Q: What does r2SCAN give for the (100) surface of perovskite YVO3 (Pnma) (film thickness 5.6 Å)?
A: The IP is 3.60 eV.

Q: What does HSE06 give for vanadium at the W position in hR24-tungsten triboride (with 12.5% vanadium)?
A: The N(E) within ~0.4 eV of EF is 0.077 states/eV per atom.

Q: What does PET-OMat-S (machine-learned potential) give for a neutral S monovacancy (V(S)) in HgAl2S4 (I-4) (35-atom host supercell, chemical potentials taken from the elemental phases)?
A: The ΔEf is 2.25 eV.

Task: estimate the SevenNet-l3i5 (machine-learned potential) result for Al at the Ge position (Al(Ge)) (next to 1 Ge, 1 Si and 2 Sn) in Sn3Ge3Si4 (Cm) (1/9 substitution).
Answer: energy of substitution 0.17 eV